First-principles data

According to hybrid DFT (HSE06), a (010)-oriented surface of SrCuMnSe3 (strontium copper manganese selenide) (P2_1/m, No. 11) (7.8 Å film) (remark: doubtful: it includes the strain energy of another functional's geometry) has a surface energy σ of 0.47 J m-2.